Simulation summary

Σ9 (221)[1-10] symmetric tilt GB in fcc Cu with substitutional Bi, one Bi atom per 0.39 nm² of boundary, pulled along its normal at 0 K with the lateral lattice held, 80-site bicrystal 5.1 Å across at its narrowest with boundaries 12 Å apart; RPBE (remark: not checked against measurements; a rearranged structure's, as it gave way in part first, so it may depend much on the loading steps; usually a few % past an instability); highest normal stress reached in ideal tensile deformation: 8.3 GPa
Ni substituting for Si at the coincidence interface of tetragonal WSi2(110) with Ti-terminated TiN(111), one solute atom per 0.71 nm², matched at 4:9 surface cells, rotated by 0.2°, TiN strained by 1.2% and 0.4%; r²SCAN (remark: this method missed its lab check; an idealized interface, with no sites tried inside the TiN; the conductor would break within itself first); solute-induced change in the work of separation per solute atom in the Rice-Wang model, solute on the TiN side after fracture (negative = embrittling): 0.91 eV; shift in the work of separation per unit interface area due to segregation, for cleavage leaving the solute on TiN: 0.21 J/m^2
amorphous SiO2 (4.1 OH/nm²), etch step (*O)SiF3 + HF(g) + NH3(g) → *OH + NH3(g) + SiF4(g) (HF breaking the last Si-O back bond, with NH3 as the proton's relay; once the site has reacted with 2 HF), at a site where one Si atom starts bonded to F at 1.57, F at 1.57, F at 1.57, O at 1.59 Å, 1.45 nm² cell; RPBE//r2SCAN+rVV10 (remark: r2SCAN+rVV10 missed its lab check on barriers; a higher saddle may lie on the way; a lower path may exist; one patch of a glass that a learned potential made; one site of one small amorphous model; the saddle covers only a later part of the step; the saddle may be that of another motion; the surface is metastable, as it has a lower form); forward activation barrier starting from the adsorbed reactant: 0.74 eV; overall energy barrier, desorption included (largest energy rise from any state to any later state): 0.84 eV
amorphous In-Zn oxide (In:Zn = 1:2), O atom (bonded to 2 In and 2 Zn at 1.89 to 2.33 Å), defect-free, quenched sample 7; r²SCAN (remark: such values missed their lab check; a learned potential made the glass); C_Q(¹⁷O): 2.10 MHz; quadrupole asymmetry parameter η: 0.82
(0001)-oriented wurtzite Zn0.67Mg0.33O between short-circuited aluminum-terminated RhAl(001) electrodes, 8 cation planes thick, ordered alloy with zigzag chains of the rarer cation, CsCl-type RhAl strained to fit the film, single domain; LDA on r2SCAN+rVV10 geometries (remark: not checked against measurements; the electrode is strained by up to 5.8%; an interface reacted; a band edge is near the Fermi level in r2SCAN+rVV10, so carriers may spill into the film); out-of-plane E-field in the film (negative if depolarizing): 2.9 MV/cm
β-trisilicon tetranitride (space group P63/m, hexagonal), point defect Ir_{Si}, charge -1, spin 1, about Cs symmetry, nucleus: Si with 4 N at 1.66 to 1.73 Å, 3.17 Å from the atom with the most spin; PBEsol on HSE06 geometries (remark: the ground state is unsure); ∫(ρ↑ − ρ↓) dV over the atom's Voronoi cell: 0.027 electrons
bare p(2x2) Si(100) slab with buckled Si–Si dimers, band of the rock of CH3 bonded to C (mixed with the C-C stretch of CH3 bonded to C; rock of CH3 bonded to N; the lower in wavenumber of 2 such; 3 modes per cell) at the reacting site after the step Hf(NEtMe)4 → Hf(NEtMe)3* + NEtMe*, 1.2 nm² cell; GGA-PBEsol (remark: the product may have lower forms); intensity-weighted mean harmonic frequency: 1059 cm⁻¹
surface reaction SiHF3_ads → SiF3_ads + H_ads on single-crystal Ir(100); harmonic transition-state theory on optB88-vdW//rev-vdW-DF2 (remark: the same calculation in rev-vdW-DF2 missed its lab check on barriers; it probably has a faster way to split; no saddle was found on the path; a reactant or product has no intact minimum); log10 kb (s⁻¹ per site, unit coverages) at 300 °C: -0.8
Zn at the (11-24)[1-100] symmetric tilt grain boundary in hcp Ru, substituting for Ru, 1.55 solute atoms per nm²; r²SCAN; shortest Zn-Ru contact: 2.74 Å; Bader-analysis charge state of the zinc solute (negative = electrons gained): 0.31 e; change in grain boundary normal expansion with respect to the clean boundary: 0.01 Å
bare monoclinic HfO2(001), reacted Si(OEt)4 (split into C6H15O3Si (on Hf and O) and C2H5O (on Hf)), coverage 0.95 per nm²; r2SCAN on r2SCAN+rVV10 geometries (remark: the surface is metastable, as it has a lower form; other products may be lower); ΔE_vac relative to the adsorbate-free surface: -1.59 eV
a-HfO2 on a-InGaZnO4, Zn atom (bonded to 4 O at 1.90 to 2.05 Å; 3.6 Å from the defect's centre; 1.2 Å into the amorphous HfO2 from the interface) at an O vacancy (charge 0; 2.4 Å into the amorphous InGaZnO4 from the interface) in a stack; HSE06 ΔSCF (remark: atoms' shifts narrowly missed their lab check; one small model of the interface; includes a wider rearrangement of the stack; atoms move off their sites); Zn 2p CLS vs. the same atom with the defect absent: 0.13 eV
4H-SiC (space group P63mc), vanadium (V, which isn't a vacancy) on Si's site next to interstitial F, 4H polytype, charge -2, spin 1, on the hexagonal site of Si, about Cs symmetry, nucleus: Si with 4 C at 1.84 to 1.89 Å, 3.08 Å from the atom with the most spin, mean of 3 alike; DD-PBE0 on HSE06 geometries; ∫(ρ↑ − ρ↓) dV over the atom's Voronoi cell: 0.012 electrons